## trigonal Cr6O [P-31m, #162]
PET-MAD-S 1.6 (machine-learned potential) results
V/N: 11 Å^3/atom

## tetragonal Al3Rh2Mn [P4/mmm, #123], +1% biaxial strain parallel to (110)
MS1 results
V/N: 13 Å^3/atom

## Ca2Ag [I4/mcm]
r²SCAN results
V/N: 31 Å^3/atom

## VNi6Sn [P4/mmm]
BEEF-vdW results
V/N: 12 Å^3/atom

## orthorhombic TaLi3Se2Te2 [Cmm2, #35], uniaxial strain ∥ [010]: -0.75%
PBEsol results
V/N: 32 Å^3/atom

## AsTe [I4/mmm]
PBEsol results
V/N: 26 Å^3/atom

## tetragonal ZrCdAg2S4 [I-42m, #121], -0.5% biaxial strain parallel to (100)
PBEsol results
V/N: 24 Å^3/atom

## cubic HgCd3Se4 [P-43m, #215]
PBEsol results
V/N: 28 Å^3/atom

## BaCaTe2 [R3m]
MACE-MPA-0 (machine-learned potential) results
V/N: 39 Å^3/atom

## orthorhombic CsH2I [Pmmn, #59]
PBEsol results
V/N: 30 Å^3/atom

## tetragonal AlMoNbAg [P4mm, #99]
LAK results
V/N: 18 Å^3/atom

## orthorhombic AuNiRuV [Pmmm, #47]
r²SCAN results
remark: doubtful
V/N: 14 Å^3/atom

## tetragonal SnHgAgCuSe4 [I-4, #82]
LDA+U results
V/N: 25 Å^3/atom

## cubic ZnSr4 [Pm-3m, #221]
HSE06 results
V/N: 51 Å^3/atom

## monoclinic TlKRb2I4 [P2/m, #10], uniaxial strain ∥ [100]: +2.4%
r²SCAN results
V/N: 48 Å^3/atom

## cubic BiPdOs [F-43m, #216]
PET-OMat-S (machine-learned potential) results
V/N: 21 Å^3/atom